| compound | symmetry | system | theory | remark | result |
|---|---|---|---|---|---|
| orthorhombic NiPdPtFe | Pmmm, No. 47 | - | r2SCAN | - | DOS near E<sub>F</sub> (about ±0.4 eV) 0.645 states/eV per atom; degree of spin polarisation around E<sub>F</sub> -55.07 %; highest spin moment of any atom 3.408 μ_B |
| rhombohedral Sb | - | Ge at a substitutional site (Ge<sub>Sb</sub>), Ge doping level: 12.5% | PBE | doubtful | DOS near E<sub>F</sub> (about ±0.4 eV) 0.318 states/eV per atom |
| tetragonal ordered Ru<sub>2</sub>As<sub>0.5</sub>P<sub>0.5</sub> | P4mm, No. 99 | substitutional Zn impurity at the As site (Zn<sub>As</sub>), 1 in every 4 substituted | PBEsol | - | DOS near E<sub>F</sub> (about ±0.4 eV) 0.968 states/eV per atom |
| VIr3 | I4/mmm | neutral Ir vacancy (site 1 of 2), 32-atom cell | r2SCAN | - | DOS near E<sub>F</sub> (about ±0.4 eV) 0.800 states/eV per atom |